At the r²SCAN on r²SCAN+rVV10 geometries level, intact adsorbed SiH2 on bare Mo(110) (coverage 0.89 per nm²) (remark: at best metastable, as a reacted form is lower) shows a work function of the adsorbate-covered surface of 4.60 eV.

According to r²SCAN on r²SCAN+rVV10 geometries, reacted AsH3 (split into As (on Pd) and 3 × H (on Pd)) on adsorbate-free Pd(111) (coverage = 0.95/nm2) (remark: other products may be lower) has a work function of the adsorbate-covered surface of 5.18 eV.

According to r²SCAN on r²SCAN+rVV10 geometries, reacted SiMe3Cl (split into C3H9Si (on O) and Cl (on W)) on 0.5 ML O(3-fold hollow)/W(110)-(2×1) (coverage = 0.88/nm2) (remark: other products may be lower) has a work function of the adsorbate-covered surface of 4.32 eV.

According to r²SCAN on r²SCAN+rVV10 geometries, the adsorbed product of the step NH2* → NH* + H* (earlier: NH2 is adsorbed alone) on adsorbate-free Cu(111) (coverage = 1.14/nm2) (remark: the product may have lower forms) has a work function of the adsorbate-covered surface of 4.63 eV.

According to r²SCAN on r²SCAN+rVV10 geometries, the adsorbed product of the step H2O → OH* + H* (H2O dissociates at a bond to H) on bare (100) face of TiN (coverage = 0.86/nm2) (remark: the product may have lower forms) has a work function of the adsorbate-covered surface of 3.54 eV.

According to r²SCAN on r²SCAN+rVV10 geometries, intact adsorbed CpH on (2×2)-O/Ru(0001) (0.25 ML, hcp hollow) (coverage = 0.99/nm2) (remark: a bond of the surface opens) has a work function of the adsorbate-covered surface of 4.33 eV.